DFT results

The band of the O-H stretch of weakly hydrogen-bonded OH bonded to Si (the lower in wavenumber of 2 such; one mode per cell) at the reacting site before the step O-H* + Hf(OEt)4 → O-Hf(OEt)3* + EtOH on α-cristobalite SiO2(101) with 4.9 single silanols per nm² (1.6 nm² cell) was studied in PBEsol, where its mean length of the stretching bonds equals 0.984 Å. A surface O atom (bonded to 2 Hf; 0.7 Å below the adsorbate-free surface's top heavy atom) beside the adsorbed product of the step O-H* + O-MoO2Cl* → (O)2MoO2* + HCl (earlier: MoO2Cl2 binds at O-H and loses Cl as HCl) on hydroxylated monoclinic HfO2(-111), with 2.3 terminal OH and 2.3 bridging OH per nm² (coverage 0.76 per nm²) was studied in r2SCAN on r2SCAN+rVV10 geometries (remark: the product may have lower forms), where its Bader charge of O (ground state) equals -1.20 e and its Bader charge of O (with the core hole, counting its charge) equals -0.72 e.